r2SCAN+rVV10 gives pseudomorphic Ru/Mo(110) (3 ML thick) a work function of 4.83 eV, a shortest distance from the first layer to substrate Mo of 2.64 Å, a Bader charge per atom of the first layer of -0.26 e, a magnitude of the top layer's Hirshfeld spin moment per atom of 0.76 μB and a top layer's d-band centre relative to the Fermi level of -1.46 eV.